DFT results

| compound | symmetry | method | result |
|---|---|---|---|
| Al2GaAs3 | Cc | DFT (r2SCAN) | nearest-neighbour Al–As distance 2.46 angstrom; nearest-neighbour Ga–As distance 2.46 angstrom |
| BaNdFe2O5 | Pmma | r2SCAN+U | nearest-neighbour Fe–O distance 1.88 angstrom; nearest-neighbour Nd–O distance 2.47 angstrom; nearest-neighbour Ba–O distance 2.82 angstrom |
| Mo4InS8 | F-43m | DFT (r2SCAN) | nearest-neighbour Mo–S distance 2.35 angstrom; nearest-neighbour In–S distance 2.42 angstrom |
| Mn2VS6 | C2/m | r2SCAN+rVV10 | nearest-neighbour Mn–S distance 2.32 angstrom; nearest-neighbour V–S distance 2.37 angstrom |
| KAs4O6Cl | P6/mmm | r2SCAN+rVV10 | nearest-neighbour As–O distance 1.80 angstrom; nearest-neighbour K–O distance 3.06 angstrom; nearest-neighbour As–Cl distance 3.52 angstrom |
| Sr3GeO5 | I4cm | DFT (r2SCAN) | nearest-neighbour Ge–O distance 1.75 angstrom; nearest-neighbour Sr–O distance 2.44 angstrom |
| ordered Hg0.5Zn0.5Se | Pna2_1 | r2SCAN+rVV10 | nearest-neighbour Zn–Se distance 2.44 angstrom; nearest-neighbour Hg–Se distance 2.66 angstrom |
| GaLaOSe2 | Pca2_1 | DFT (r2SCAN) | nearest-neighbour Ga–Se distance 2.31 angstrom; nearest-neighbour La–O distance 2.41 angstrom |
| Mg2SrP2 | P-3m1 | DFT (r2SCAN) | nearest-neighbour Mg–P distance 2.60 angstrom; nearest-neighbour Sr–P distance 3.14 angstrom |
| NdSr2SbO6 | P2_1/c | DFT (r2SCAN) | nearest-neighbour Sb–O distance 1.99 angstrom; nearest-neighbour Nd–O distance 2.33 angstrom; nearest-neighbour Sr–O distance 2.52 angstrom |
| Sc2Te3 | C2/m | r2SCAN+rVV10 | nearest-neighbour Sc–Te distance 2.90 angstrom |
| TlNaK2F6 | Fm-3m | DFT (r2SCAN) | nearest-neighbour Tl–F distance 2.15 angstrom; nearest-neighbour Na–F distance 2.20 angstrom; nearest-neighbour K–F distance 3.07 angstrom |
| alpha-V3S | - | DFT (r2SCAN) | nearest-neighbour V–S distance 2.32 angstrom |
| Na3NpO6H2 | Fdd2 | DFT (r2SCAN) | nearest-neighbour O–H distance 0.97 angstrom; nearest-neighbour Np–O distance 1.90 angstrom; nearest-neighbour Na–O distance 2.27 angstrom |
| filled skutterudite CeFe4P12 | Im-3 | DFT (r2SCAN) | nearest-neighbour Fe–P distance 2.23 angstrom; nearest-neighbour Ce–P distance 2.97 angstrom |
| RuSiP3O11 | R-3c | DFT (r2SCAN) | nearest-neighbour P–O distance 1.49 angstrom; nearest-neighbour Si–O distance 1.57 angstrom; nearest-neighbour Ru–O distance 2.04 angstrom |